{"formula": "CsK2I3", "sg": "P-3m1", "xc": "optB88-vdW", "heat of formation [eV atom⁻¹]": -1.85}
{"formula": "trigonal In₃GaAl₂P₆", "sg": "P3m1", "xc": "vdW-DF-C09", "calculated VBM–CBM gap [eV]": 0.89}
{"formula": "monoclinic LaLuSeS", "sg": "Cm", "xc": "HSE06 hybrid DFT", "calculated VBM–CBM gap [eV]": 0.00}
{"formula": "trigonal RbAgTiF₆", "sg": "P312", "case": "cell parameters taken from KAgTiF₆", "xc": "DFT (PBEsol)", "remark": "without LO-TO splitting", "highest optical phonon frequency at Γ [cm-1]": 586}
{"formula": "monoclinic Ba₂SrPbSe₄", "sg": "P2/m", "xc": "DFT (PBEsol)", "G_Hill [GPa]": 24.44, "Young's modulus (Voigt–Reuss–Hill average) [GPa]": 61.97, "Poisson's ratio (Hill)": 0.268, "polycrystalline P-wave velocity [km s⁻¹]": 3.664, "transverse sound velocity vt of the polycrystalline aggregate [km s⁻¹]": 2.064}
{"formula": "CoGaGe", "sg": "F-43m", "xc": "HSE06 hybrid DFT", "average volume per atom [Å3/atom]": 14.4}
{"formula": "rhombohedral Ca₂Rh₃As", "sg": "R3̄m", "case": "(0001) in-plane biaxial strain of -1%", "xc": "mBEEF", "mean density of states in a window of roughly ±0.2 eV centred on EF [states/eV per atom]": 0.467, "strain-induced change in total energy [meV/atom]": 2.820, "mean in-plane stress (negative in compression) [GPa]": -2.345}
{"formula": "tetragonal ordered In₀.₄Al₀.₆As", "sg": "I4̄m2", "case": "cell parameters taken from Ga₂Al₃As₅", "xc": "HSE06 hybrid DFT", "calculated VBM–CBM gap [eV]": 1.71}
{"formula": "tetragonal Cs₂SbOF₅", "sg": "I4mm", "xc": "r²SCAN+D3(BJ)-ATM", "minimum optical phonon frequency ω_min at the Γ point (imaginary modes negative) [cm-1]": 50.98, "average high-frequency dielectric constant": 2.143, "direction-averaged n(0)": 1.464, "birefringence (ne − no)": 0.012}
{"formula": "B1 BaO", "measured": "smallest direct gap = 3.98 eV (NaCl type, single crystal, 2 K, direct gap at X point)", "xc": "GW (G₀W₀@HSE06)", "calculated Eg (direct) [eV]": 3.745}
{"formula": "monoclinic AuGaSeTe", "sg": "Cc", "xc": "DFT (PBEsol)", "remark": "without LO-TO splitting", "highest optical phonon frequency at Γ [cm-1]": 225}
{"formula": "SrCr2C2", "sg": "I4/mmm", "case": "-0.5% biaxial strain in the (001) plane", "xc": "vdW-DF-cx", "average volume per atom [Å3/atom]": 13.7}